Computed values

mBEEF predicts that PtCoFe (P6₃/mmc) (at 6 GPa) has a density of states within about 0.2 eV of the Fermi level of 0.279 states/eV per atom, a spin polarisation near the Fermi level of -2.58 % and a largest spin moment on one atom of 3.025 μB. hybrid DFT (HSE06) gives Co₃NiGe₃Si (R3) (-2.4% biaxial strain in the (10-10) plane, other dimensions held) a density of states within about 0.2 eV of the Fermi level of 0.268 states/eV per atom, an energy relative to the unstrained cell of 19.75 meV/atom and a mean in-plane stress, positive in tension of -12.24 GPa. hybrid DFT (HSE06) gives RhFeO₄ (I4₁md) a largest spin moment on one atom of 1.811 μB. DFT (PBEsol) gives Ni₆PdRh₂Fe₃ (Pmm2) a density of 9.896 g/cm³, a mean distance to the nearest neighbour of 2.504 Å, a lattice constant a of 3.583 Å, a lattice constant b of 3.602 Å, a lattice constant c of 10.81 Å and a mean distance from the Rh site to its 12 nearest neighbours of 2.566 Å. DFT (r2SCAN) gives ScAgF₄ (P4/mmm) a mean electron mass of 0.63 m_e. DFT (r2SCAN) gives La3FeAl2O9 (Cmmm) (+0.8% uniaxial strain along [010]) a net moment of 0.33 μB/atom. HSE06+D3(BJ) gives C18H12ClN3O3 (P-1) (at 8 GPa) a lowest optical phonon at the zone centre (negative if imaginary) of 37.96 cm⁻¹. DFT (PBEsol) predicts that Zn₂KBO₃F₂ (R32) has a mean electronic relative permittivity of 2.335, a long-wavelength refractive index (mean over directions) of 1.528, a birefringence (extraordinary less ordinary index) of -0.111 and a lowest optical phonon at the zone centre (negative if imaginary) of 19.57 cm⁻¹.